Calculated properties

Al4Ca (100) surface (#139), 6.4-Å-thick slab; PBEsol; density of electronic states g(E) within roughly 0.2 eV on either side of the Fermi level 0.544 states/eV per atom
ordered Ta0.125Nb0.875 (#139); PBEsol; density of electronic states g(E) within roughly 0.2 eV on either side of the Fermi level 1.506 states/eV per atom; Hill-averaged shear modulus GH 37.59 GPa; E_VRH 105.7 GPa; single-crystal elastic constant C11 229.8 GPa; single-crystal elastic constant C12 183.6 GPa; single-crystal elastic constant C13 144.6 GPa
Sn6Mn6Hf (10-11) surface (#191), 8.2-Å-thick slab; AM05; density of electronic states g(E) within roughly 0.2 eV on either side of the Fermi level 0.657 states/eV per atom; spin polarization near the Fermi level 5.45 %; maximum local spin moment 2.955 μB
RhTi2 (#139); HSE06; density of electronic states g(E) within roughly 0.2 eV on either side of the Fermi level 0.320 states/eV per atom; mean Fermi speed 5.456 10⁵ m/s
Ga4Ir5Nb (#123); r2SCAN+D3(BJ)+SOC; density of electronic states g(E) within roughly 0.2 eV on either side of the Fermi level 0.274 states/eV per atom
BaHfAu2Ga2 (P-6m2), (11-20) surface, 8.9 Å film; WC; density of electronic states g(E) within roughly 0.2 eV on either side of the Fermi level 0.717 states/eV per atom
HfV3In2C2 (P3m1); PBEsol; density of electronic states g(E) within roughly 0.2 eV on either side of the Fermi level 0.657 states/eV per atom; Hill-averaged shear modulus GH 95.56 GPa; E_VRH 236.5 GPa; single-crystal elastic constant C11 264.5 GPa; single-crystal elastic constant C12 60.90 GPa; single-crystal elastic constant C13 110.1 GPa
BaYZn2Ge2 (P-3m1), (11-20) surface, 4.2 Å film; HSE06; density of electronic states g(E) within roughly 0.2 eV on either side of the Fermi level 0.638 states/eV per atom
CaZnIn4, (110) film, about 13 Å thick (on the ordered crystal's own axes), with Li for the outermost Ca; HISS; density of electronic states g(E) within roughly 0.2 eV on either side of the Fermi level 0.302 states/eV per atom
AlPdCoSc (110) surface (#216), 8.7-Å-thick slab; PBEsol; density of electronic states g(E) within roughly 0.2 eV on either side of the Fermi level 0.636 states/eV per atom; maximum local spin moment 0.055 μB
Sr2Ni3 (Immm), (100) surface, 8.4 Å film; PBEsol; density of electronic states g(E) within roughly 0.2 eV on either side of the Fermi level 1.184 states/eV per atom
Bi3Au2 (0001) surface (#194), 6.7-Å-thick slab; PBEsol (remark: doubtful); density of electronic states g(E) within roughly 0.2 eV on either side of the Fermi level 0.816 states/eV per atom
Zn2HfSc (110) surface (#123), 9.2-Å-thick slab; r2SCAN+SOC; density of electronic states g(E) within roughly 0.2 eV on either side of the Fermi level 0.863 states/eV per atom
PtRhGe (110) surface (#216), 6.1-Å-thick slab; r2SCAN; density of electronic states g(E) within roughly 0.2 eV on either side of the Fermi level 0.772 states/eV per atom
MoMn2Ga (Fm-3m); PBEsol; density of electronic states g(E) within roughly 0.2 eV on either side of the Fermi level 0.812 states/eV per atom; mean Fermi speed 2.300 10⁵ m/s; spin polarization near the Fermi level -72.94 %; Hill-averaged shear modulus GH 103.7 GPa; E_VRH 273.4 GPa; single-crystal elastic constant C11 348.4 GPa
SnCu2Sc2 (100) surface (#127), 10.6-Å-thick slab; r2SCAN (remark: doubtful); density of electronic states g(E) within roughly 0.2 eV on either side of the Fermi level 0.715 states/eV per atom
ZnAg3Y4 (110) surface (#123), 12.6-Å-thick slab; r2SCAN; density of electronic states g(E) within roughly 0.2 eV on either side of the Fermi level 0.815 states/eV per atom
WSi2C3 (100) surface (#44), 7.6-Å-thick slab; EV93; density of electronic states g(E) within roughly 0.2 eV on either side of the Fermi level 0.262 states/eV per atom
Ni5Fe (110) surface (#47), 6.0-Å-thick slab; PBEsol; density of electronic states g(E) within roughly 0.2 eV on either side of the Fermi level 1.423 states/eV per atom; spin polarization near the Fermi level -72.00 %; maximum local spin moment 2.851 μB
Zn4Cu2Mg (0001) surface (#166), 18.5-Å-thick slab; PBEsol+D3(BJ); density of electronic states g(E) within roughly 0.2 eV on either side of the Fermi level 0.280 states/eV per atom
InCu3 (100) surface (#139), 5.7-Å-thick slab; PBEsol (remark: doubtful); density of electronic states g(E) within roughly 0.2 eV on either side of the Fermi level 0.333 states/eV per atom
Co7Ge3 (C2/m), (110) surface, 14.3 Å film; PBEsol; density of electronic states g(E) within roughly 0.2 eV on either side of the Fermi level 1.181 states/eV per atom; spin polarization near the Fermi level -45.59 %; maximum local spin moment 1.430 μB
Sc4CN (010) surface (#12), 9.7-Å-thick slab; HSE06; density of electronic states g(E) within roughly 0.2 eV on either side of the Fermi level 0.485 states/eV per atom
In2IrLa (#63); LDA; density of electronic states g(E) within roughly 0.2 eV on either side of the Fermi level 0.526 states/eV per atom